DFT results

GaZrPd2 (space group P6_3/mmc, hexagonal) / DFT (r2SCAN) / G-modulus: 50.7 GPa / Young's modulus E: 138 GPa / Poisson's ratio (μ): 0.36 / ρ_calc: 9.10 g/cc / modulus of hydrostatic compression: 160 GPa / elastic anisotropy index Aᵁ: 0.29
AgMg3Ca6 (space group P2_1/m, monoclinic) / DFT (r2SCAN) / D(E_F): 0.88 per eV per atom
Pr5Ce3N8 (space group R-3m, rhombohedral) / hybrid DFT (HSE06) (remark: 4f moments left out) / largest sphere-integrated Ce moment magnitude: 0.85 Bohr magnetons
TiNpCaO6 (space group P-31c, trigonal) / DFT (r2SCAN) / size of the spin moment per neptunium atom with spin-orbit interaction included: 0.93 Bohr magnetons / total spin moment (SOC included): 0.94 μB per formula unit